Calculations on ZrCoH2 (Cmmm) with DFT-PBEsol yield a density ρ of 7.464 g/cm^3, a mean nearest-neighbour distance of 1.941 Å, a unit cell dimension a of 6.374 Å, a cell parameter along the b axis of 7.419 Å, a cell length c of 2.864 Å and a mean bond length between the Co site and its 5 nearest neighbours of 1.902 Å. Calculations on tungsten digermanide (I4/mmm, tetragonal) with DFT-PBE yield a density ρ of 11.79 g/cm^3, a mean nearest-neighbour distance of 2.704 Å, a unit cell dimension a of 3.344 Å, a cell length c of 8.294 Å and a mean bond length between the Ge site and its 10 nearest neighbours of 2.748 Å. Experimentally, WGe2 (I4/mmm) has a density of 12.1 g/cm³ (MoSi2 type, X-ray density, Ge-rich limit of homogeneity range, X-ray powder diffraction) and a = 3.32, c = 8.192 Å (MoSi2 type, Ge-rich limit of homogeneity range, quenched from 77 kbar synthesis, X-ray powder diffraction). With DFT-PBEsol, we obtain for PtWS2Te2 (Cm, monoclinic) a density ρ of 9.018 g/cm^3, a mean nearest-neighbour distance of 2.455 Å, a unit cell dimension a of 11.97 Å, a cell parameter along the b axis of 7.436 Å, a cell length c of 6.950 Å and an interaxial angle β in the conventional cell of 123.8 °. With DFT (r2SCAN), we obtain for MgTiS3 (Cm) a density ρ of 2.795 g/cm^3, a mean nearest-neighbour distance of 2.385 Å, a unit cell dimension a of 18.54 Å, a cell parameter along the b axis of 3.529 Å, a cell length c of 6.122 Å and an interaxial angle β in the conventional cell of 92.88 °. With DFT-PBEsol, we obtain for FeV (Pm-3m, cubic) (-0.5% biaxial strain in the (001) plane) a density ρ of 7.777 g/cm^3, a mean nearest-neighbour distance of 2.456 Å, a minimum first-shell coordination distance d_min of Fe of 2.456 Å, a longest center-to-vertex distance in the Fe coordination polyhedron of 2.456 Å and a strain perpendicular to the (001) plane of 0.731 %. With PBE+D3(BJ), we obtain for AsSb3Se2Te4 (R3m, rhombohedral) a density ρ of 6.468 g/cm^3, a mean nearest-neighbour distance of 2.908 Å, a unit cell dimension a of 4.137 Å, a cell length c of 57.61 Å and a mean bond length between the As site and its 6 nearest neighbours of 2.915 Å. With PBE+D3(BJ), we obtain for cadmium monosulfide (P-6m2, hexagonal) a density ρ of 5.820 g/cm^3, a mean nearest-neighbour distance of 2.750 Å, a unit cell dimension a of 3.729 Å, a cell length c of 3.422 Å and a shortest Cd nearest-neighbor distance of 2.750 Å. Measurements on CdS (hexagonal, P63mc) find a density of 4.8 g/cm³. With DFT-PBEsol, we obtain for ordered Cd0.4Hg0.6Se0.6Te0.4 (R3m, rhombohedral) a density ρ of 7.074 g/cm^3, a mean nearest-neighbour distance of 2.694 Å, a unit cell dimension a of 4.442 Å, a cell length c of 54.33 Å and a mean bond length between the Hg site and its 4 nearest neighbours of 2.719 Å. Calculations on NaCl-type scandium monophosphide with DFT-PBE yield a density ρ of 3.359 g/cm^3, a mean nearest-neighbour distance of 2.658 Å, a unit cell dimension a of 5.315 Å and a mean bond length between the P site and its 6 nearest neighbours of 2.658 Å. In the lab, ScP (Fm-3m) shows a density of 3.28 g/cm³ (X-ray) and a = 5.313 Å (NaCl type, powder). With DFT (r2SCAN), we obtain for In3P2As (Cm, monoclinic) (Cm order with 39% unlike pairs) a density ρ of 5.003 g/cm^3, a mean nearest-neighbour distance of 2.571 Å, a unit cell dimension a of 15.64 Å, a cell parameter along the b axis of 4.216 Å, a cell length c of 10.06 Å and an interaxial angle β in the conventional cell of 105.7 °. Calculations on NbMo2TiO8 (Cmm2, orthorhombic) with DFT-PBE yield a density ρ of 5.644 g/cm^3, a mean nearest-neighbour distance of 1.967 Å, a unit cell dimension a of 6.779 Å, a cell parameter along the b axis of 6.889 Å, a cell length c of 5.804 Å and a mean bond length between the Mo site and its 6 nearest neighbours of 2.013 Å. Calculations on Zn2SSe (F-43m) with DFT-PBEsol yield a density ρ of 4.827 g/cm^3, a mean nearest-neighbour distance of 2.357 Å and a unit cell dimension a of 11.00 Å. Calculations on RbB2C6 (Amm2) with DFT-PBE yield a density ρ of 2.225 g/cm^3, a mean nearest-neighbour distance of 1.651 Å, a cell parameter along the b axis of 5.111 Å, a cell length c of 9.051 Å and a mean bond length between the Rb site and its 12 nearest neighbours of 3.266 Å. With DFT-PBE, we obtain for BiAgO2 (R-3m, rhombohedral) a density ρ of 7.643 g/cm^3, a mean nearest-neighbour distance of 2.158 Å, a unit cell dimension a of 3.696 Å, a cell length c of 19.22 Å and a mean bond length between the Bi site and its 6 nearest neighbours of 2.415 Å. Calculations on CaY6Li (P-6m2) with DFT-PBE yield a density ρ of 3.730 g/cm^3, a mean nearest-neighbour distance of 3.540 Å, a unit cell dimension a of 7.216 Å, a cell length c of 5.730 Å and a mean bond length between the Li site and its 12 nearest neighbours of 3.577 Å. Calculations on wurtzite MgSe (P63mc) with DFT-PBE yield a density ρ of 3.187 g/cm^3, a mean nearest-neighbour distance of 2.593 Å, a unit cell dimension a of 4.255 Å, a cell length c of 6.862 Å and a mean bond length between the Se site and its 4 nearest neighbours of 2.595 Å. Measurements on it find a = 4.145, c = 6.723 Å (hexagonal). Measurements on MgSe (phase not stated) find a density of 4.21 g/cm³. Calculations on ScTiBi2O6 (Amm2, orthorhombic) with DFT-PBEsol yield a density ρ of 7.508 g/cm^3, a mean nearest-neighbour distance of 1.983 Å, a unit cell dimension a of 7.885 Å, a cell parameter along the b axis of 5.723 Å, a cell length c of 5.948 Å and a mean bond length between the Sc site and its 6 nearest neighbours of 2.086 Å. With DFT-PBEsol, we obtain for cadmium monoxide (F-43m, cubic) (-1% biaxial strain in the (110) plane) a density ρ of 6.577 g/cm^3, a mean nearest-neighbour distance of 2.191 Å, a minimum first-shell coordination distance d_min of O of 2.191 Å, a longest center-to-vertex distance in the O coordination polyhedron of 2.194 Å and a strain perpendicular to the (110) plane of 1.336 %. In experiments on unstrained CdO (cubic, Fm-3m), the density is 8150 kg/m³, or 8.15 g/cm³ (298 K). With DFT-PBE, we obtain for Mg2GeCo3O6 (P3m1, trigonal) a density ρ of 5.377 g/cm^3, a mean nearest-neighbour distance of 2.139 Å, a unit cell dimension a of 3.030 Å, a cell length c of 15.30 Å and a mean bond length between the Ge site and its 6 nearest neighbours of 2.348 Å. Calculations on MoTiK2O6 (P4/mmm, tetragonal) with DFT (r2SCAN) yield a density ρ of 4.374 g/cm^3, a mean nearest-neighbour distance of 2.082 Å, a unit cell dimension a of 3.907 Å, a cell length c of 7.911 Å and a mean bond length between the Ti site and its 6 nearest neighbours of 1.997 Å. With DFT-PBE, we obtain for ordered Sn0.25Si0.75O2 (P-4, tetragonal) a density ρ of 2.744 g/cm^3, a mean nearest-neighbour distance of 1.659 Å, a unit cell dimension a of 5.056 Å, a cell length c of 7.836 Å and a mean bond length between the Sn site and its 4 nearest neighbours of 1.939 Å. Calculations on SnIn2MgO6 (P-6m2, hexagonal) with DFT-PBE yield a density ρ of 5.925 g/cm^3, a mean nearest-neighbour distance of 2.055 Å, a unit cell dimension a of 3.570 Å, a cell length c of 11.90 Å and a mean bond length between the Mg site and its 5 nearest neighbours of 2.058 Å. Calculations on Sn4Ni3Au (C2/m, monoclinic) with DFT-PBE yield a density ρ of 9.296 g/cm^3, a mean nearest-neighbour distance of 2.593 Å, a unit cell dimension a of 12.56 Å, a cell parameter along the b axis of 4.099 Å, a cell length c of 7.100 Å and an interaxial angle β in the conventional cell of 124.1 °. Calculations on BaTiInSi2 (Cmmm) with DFT-PBE yield a density ρ of 5.025 g/cm^3, a mean nearest-neighbour distance of 2.732 Å, a unit cell dimension a of 11.01 Å, a cell parameter along the b axis of 11.29 Å, a cell length c of 3.785 Å and a mean bond length between the Ti site and its 6 nearest neighbours of 2.697 Å.